According to r2SCAN, NiAlIO6 (P42nm) has a hole mass (in the ab plane) of 28 m_e and a hole mass (along c) of 15 m_e.